According to DFT-r2SCAN, Cu in fcc Rh (at the Σ5 (001) twist GB) (on Rh sites, solute coverage 2.77 atoms/nm²) has a nearest-neighbor Cu-Rh distance (shortest) of 2.46 Å, a q_Bader(Cu solute) of 0.21 e and a segregation-induced normal expansion of the grain boundary, relative to the undecorated boundary of -0.04 Å.